Computed values

Tl<sub>3</sub>TeO<sub>3</sub>F<sub>3</sub> [R3m, no. 160] / r2SCAN meta-GGA / heat of formation: -1.49 eV per atom